| Formula | Space group | Method | Cell length a [angstrom] | b-axis lattice constant [angstrom] | Length of lattice vector c [angstrom] | ρ [g cm⁻³] | Mean nearest-neighbour (NN) spacing [angstrom] | β (conventional cell) [deg] |
|---|---|---|---|---|---|---|---|---|
| monoclinic S2 Te1 Zr1 | Pm | r2SCAN+D3(BJ) | 5.482 | 3.758 | 9.408 | 4.888 | 2.478 | 97.33 |
| monoclinic ordered Sn0.25Si0.75Se2 | C2 | HSE06 hybrid DFT | 8.504 | 9.376 | 8.534 | 4.074 | 2.301 | 90.09 |